Simulation summary

- Fe$_{2}$CoAlC in #123, at p = 3 GPa: HSE06 calculated band gap 0.00 eV
- Au5CoCu4Bi2 in Cm: r2SCAN (remark: not the ground state) volume 17.5 Å³/atom
- RbZnCoH6 in P312: PBEsol calculated smallest direct gap 1.800 eV
- Mg$_{3}$Cd$_{2}$ZnTe$_{6}$ in #115, [001] axis strained uniaxially by +0.5%: HSE12s calculated smallest direct gap 2.386 eV
- CeAg₃Sb₂ in P3̄m1: r2SCAN+SOC calculated band gap 0.00 eV
- Sb$_{4}$N$_{6}$Se in #58: LAK calculated smallest direct gap 0.822 eV
- La2Cu2PbSn in P-6m2, -1.6% biaxial strain in the (0001) plane: r2SCAN lattice constant a 4.529 Å, lattice constant c 8.486 Å, density 8.049 g/cm³, mean distance to the nearest neighbour 2.863 Å, shortest distance from Pb to its first shell of neighbours 2.615 Å, longest distance from Pb to its first shell of neighbours 2.615 Å
- Si$_{3}$NbO$_{8}$ in #65: WC volume 8.8 Å³/atom